First-principles data

- C at the Mo(110)/β-Si₃N₄(0001) coincidence interface, most stable site, one solute atom per 1.05 nm², matched at 15:2 surface cells, rotated by 19.5°, Si3N4 strained by 3.6% and 1.5%: r²SCAN (remark: an idealized interface, with no sites tried inside the Si3N4) distance from the C solute to the nearest Mo atom 1.96 Å, Bader partial charge of the C impurity atom -1.41 e, Voronoi cell volume of the C solute 10.7 Å^3
- isolated Ir adatom at an Ni-alloyed B-type step edge on Ir(111) (Ni in alternate edge sites): transition-state theory on r2SCAN+rVV10 with PBEsol's prefactor (remark: this method missed its lab check on barriers; the adatom is metastable, as it's lower once it enters or rearranges the surface; the slab's magnetism may be an artefact; the added element's arrangement is assumed) per-path rate constant for adatom hopping on the terrace at 25 °C 3.4e+06 s⁻¹, per-path rate constant for adatom hopping on the terrace at 100 °C 5.1e+07 s⁻¹, per-path rate constant for adatom hopping on the terrace at 250 °C 1.2e+09 s⁻¹, per-path rate constant for adatom hopping on the terrace at 400 °C 6.5e+09 s⁻¹
- clean monoclinic HfO₂(001), ordered monolayer of the amine C8H19N (R-NH2 → RNH2*, R = octyl), 3.79 molecules per nm², 1 per cell: optB88-vdW on rev-vdW-DF2 geometries (remark: this kind of calculation missed its lab check; such changes were mostly too negative) WF shift vs. uncoated substrate (flat-band vacuum-level step) -2.51 eV
- reactant adduct in the vapor-phase protolysis step SiH₂Cl₂ + N₂H₄ → SiH₂ClNHNH₂ + HCl, singlet: ωB97M-V//ωB97X-D3(BJ) (remark: not checked against measurements) H(298 K) − ΣH(free reactants, 298 K) -26.1 kJ mol⁻¹
- gaseous Nb(SH)2⁻, quintet, anion of: bis(sulfanyl)niobium: ωB97M-V//ωB97X-D3(BJ) (remark: a ground state's spin is unsure) electronic energy of the S = 1 state relative to the S = 2 state 0.02 eV
- non-crystalline In–Ga–Zn oxide with [In]:[Ga]:[Zn] = 1:1:2, O atom (bonded to 4 Zn at 1.89 to 2.40 Å), defect-free, quenched sample 2: r2SCAN with semicore states (remark: such values missed their lab check; a learned potential made the glass) C_Q (e²qQ/h) of ¹⁷O 1.05 MHz
- methylated amorphous SiO2 (a model of SiOCH), with 2.8 Si-CH3 and 1.4 OH per nm², reaction O-H* + PH3 → O-PH2* + H2, 1.45 nm² cell, gas at 10 Pa: transition-state theory on ωB97M-V//r2SCAN+rVV10 (remark: not checked against measurements; one patch of a glass that a learned potential made; the slab may have a lower form) log10 k_des (k_des in s⁻¹) for the gaseous product at 250 °C 12.4
- O vacancy near the interface of amorphous Al₂O₃ on the (001) surface of bixbyite In₂O₃, 4.7 Å into the bixbyite In2O3 from interface 1, at a site bonded to 4 In: HSE (remark: one site in one model) M_tot (spin) for charge state +1 1 μ_B, shortest In-In distance across the vacancy in charge state +1 3.46 Å, max. Hirshfeld spin per atom (In, q = +1) 0.13 μ_B